Simulation summary

[HSE06] Ba6AgO2 [C2/m]: volume = 41.5 Å³ per atom